First-principles data

| formula | space group | system | functional | remark | conduction band minimum below the vacuum level [eV] |
|---|---|---|---|---|---|
| rhombohedral KNCO | No. 160 | (11-20)-oriented surface, 10.4 Å slab | hybrid DFT (HSE06) | - | 1.01 |
| cubic Sr2AuSb | No. 225 | (110)-oriented surface, 5.5 Å slab | DFT (r2SCAN) | - | 2.60 |
| monoclinic NaLiZnSe2 | No. 12 | (010)-oriented surface, 8.1 Å slab | r2SCAN+D3(BJ)-ATM | - | 2.68 |
| LiGaSi2O6 | C2/c | (001) surface, 9.9 Å film | r2SCAN+D4 | - | 3.61 |
| monoclinic Sn3Se4 | No. 12 | (110)-oriented surface, 7.6 Å slab | DFT (r2SCAN) | - | 4.54 |
| tetragonal BaMg2Bi2 | No. 139 | (101)-oriented surface, 4.4 Å slab | DFT (r2SCAN) | - | 2.98 |
| orthorhombic ordered Hf0.5Ti0.5Te2 | No. 74 | (110)-oriented surface, 5.5 Å slab | hybrid DFT (HSE06) | - | 4.52 |
| TiSnS3Se | - | neutral Se vacancy (next to 2 Sn and 1 Ti) in a sheet, 36-atom cell | HSE12s | doubtful | 5.24 |
| 4H-AgI | - | sheet, N = 2 layers | HSE06+D3 | - | 3.47 |
| InGa3N2As2 | P3m1 | (11-20) surface, 3.6 Å film | TM | - | 3.49 |
| tetragonal Na2CdSiSe4 | No. 121 | (100)-oriented surface, 11.2 Å slab | HISS | - | 3.45 |
| monoclinic ordered MoS1.2Se0.8 | No. 8 | sheet, N = 2 layers | HSE06+D3(BJ) | - | 4.08 |
| α-MgCl2 | R-3m | sheet, 4 layers | HSE06+D3 | - | 1.91 |
| orthorhombic CsHg2InSe4 | No. 23 | (100)-oriented surface, 13.7 Å slab | hybrid DFT (HSE06) | - | 3.32 |
| BiF3 | P-3c1 | (0001) surface, 10.7 Å film | HLE16 | - | 4.49 |
| monoclinic Ba2Y2O5 | No. 12 | (010)-oriented surface, 4.3 Å slab | HSE12 | - | 0.83 |
| orthorhombic ordered In0.5Ga0.5Sb | No. 26 | (110)-oriented surface, 11.6 Å slab | HISS | - | 3.80 |
| Sr2Cu2ZnO2Se2 | I4/mmm | (100) surface, 4.0 Å film | DFT-LDA | - | 2.85 |
| trigonal SnHgS2 | No. 164 | (11-20)-oriented surface, 7.3 Å slab | rev-vdW-DF2 | - | 4.36 |
| orthorhombic BaMg2S3 | No. 71 | (010)-oriented surface, 5.2 Å slab | WC | - | 2.30 |
| Mg2Cd3S4Se | R3m | (11-20) surface, 4.1 Å film | hybrid DFT (HSE06) | - | 3.35 |
| cubic SrAgBi | No. 216 | (110)-oriented surface, 12.5 Å slab | DFT (r2SCAN) | - | 3.38 |
| rhombohedral In2Ga2N3As | No. 160 | (11-20)-oriented surface, 8.9 Å slab | hybrid DFT (HSE06) | doubtful: this k-mesh is coarse for a metal | 4.48 |
| monoclinic Sr2Sc2O5 | No. 12 | (010)-oriented surface, 6.2 Å slab | r2SCAN+rVV10 | - | 1.07 |
| orthorhombic CoPTe | No. 29 | (010)-oriented surface, 17.4 Å slab | DFT (PBEsol) | - | 4.57 |
| InGa4N2As3 | R3m | (11-20) surface, 7.4 Å film | DFT-LDA | - | 4.04 |
| LuH2Br | - | sheet | DFT (PBEsol) | - | 3.06 |
| Bi2S2Se | Immm | (010) surface, 13.8 Å film | rev-vdW-DF2 | - | 4.53 |
| rhombohedral LiIrF6 | No. 148 | (10-10)-oriented surface, 4.5 Å slab | hybrid DFT (HSE06) | - | 7.52 |
| CsMnBr3 | P63/mmc | (10-10) surface, 13.1 Å film | r2SCAN+rVV10 | not the ground state | 2.67 |
| rhombohedral CdIn4P4Se | No. 160 | (11-20)-oriented surface, 8.4 Å slab | HSE12 | - | 3.72 |
| monoclinic InBr3 | No. 12 | sheet, N = 2 layers | PBEsol+D3(BJ) | - | 4.45 |